{"formula": "CH3CH(CH3)OH(ads) → CH3CH(CH3)O(ads) + H(ads) on acetylacetonate-covered Ir(111) (3.1 ligands/nm²)", "case": "1.61 nm² cell, acac: acetylacetonate", "xc": "rev-vdW-DF2", "remark": "the layer has a lower arrangement that the search missed; the search may have missed a lower arrangement of the layer", "O-H distance in the transition state (breaking bond) [Å]": 1.39, "magnitude of the transition state's imaginary frequency (rigid slab) [cm-1]": 1333, "net Bader charge on the adsorbate in the transition state [e]": -0.13, "zero-point correction to the forward barrier [eV]": -0.20}